## YGe2 (Cmmm, No. 65)
DFT-r2SCAN results
volume: 21.4 Å^3/atom

## Sc6PtAl3 (P21/m)
DFT-r2SCAN results
volume: 20.0 Å^3/atom

## Rb3Y3ThTe8 (R-3m, No. 166)
r2SCAN+rVV10 results
volume: 39.3 Å^3/atom

## Nb4GaC2 (Cmcm, No. 63)
DFT-r2SCAN results
volume: 13.9 Å^3/atom

## Sr2YAlTe5 (Cmc21)
r2SCAN+rVV10 results
volume: 33.1 Å^3/atom

## IrPd4Zn5 (P4/mmm, No. 123)
DFT-r2SCAN results
volume: 13.8 Å^3/atom

## PdCu2Zn (P4/mmm, No. 123)
DFT-r2SCAN results
volume: 12.8 Å^3/atom

## AgBSe2 (P2_1, No. 4)
DFT-r2SCAN results
volume: 22.6 Å^3/atom